DFT results

compound	system	theory	remark	result
a free-standing (110) film of 8 cation layers cut from monoclinic (P21/c) Hf0.5Zr0.5O2	Hf and Zr in alternate planes, with 3 × (O replaced by NH) on each face per 38 Å² cell	HSE06 on r2SCAN+rVV10 geometries	not checked against measurements; sensitive to the arrangement of H; the k-mesh can miss a band edge	electron affinity from the bulk CBM, averaged over both surfaces 0.59 eV
unsupported 8-cation-layer HfO₂ (100) slab cleaved from the antipolar Pbca phase	indices defined for lattice constants 10.0, 5.2, 5.0 Å, nothing adsorbed	one-shot HSE06 on r2SCAN+rVV10 orbitals and geometries	not checked against measurements; the k-mesh can miss a band edge	electron affinity from the bulk CBM, averaged over both surfaces 2.55 eV
freestanding ZrO₂ membrane with (001) faces and 6 cation layers, derived from the polar oIII polymorph (Pca2_1)	c as the polar axis, uptake of 3 H₂O per surface plus transfer of 1 H⁺ from the positive to the negative surface, cell area 27 Å²	one-shot HSE06 on r2SCAN+rVV10 orbitals and geometries	not checked against measurements; some molecules are loosely bound and turn easily; sensitive to the arrangement of H; the k-mesh can miss a band edge	χ (bulk CBM, P⁺ surface) 1.48 eV; bulk-referenced electron affinity (negative polarization face) 0.58 eV
isolated TiO₂(101) slab of 3 cation layers cleaved from bulk anatase (I41/amd)	no adsorbates	r2SCAN+rVV10	not checked against measurements; the k-mesh can miss a band edge	electron affinity from the bulk CBM, averaged over both surfaces 5.21 eV